Calculated properties

Crystal, Space group, Functional, Remark, Result
ordered Mg0.5Cd0.5S0.75Te0.25, Cmmm, PET-OMat-S (machine-learned potential), -, V/N 21.7 Å^3/atom
CaLaZnIn, F-43m, MS-PBEl, -, "near-Fermi-level density of states (DOS, window half-width ≈ 0.2 eV) 0.463 states/eV per atom; average Fermi velocity 4.769 10⁵ m/s"
RbWF6, R-3, DFT-r2SCAN, "doubtful: the cells may be in different spin or electronic states, so their differences needn't come from the stated change", lowest Γ-point phonon frequency excluding acoustic modes (imaginary reported as negative) 76.82 cm-1
CaInGeH, P3m1, LDA (VWN), -, electron effective mass m* 0.26 m_0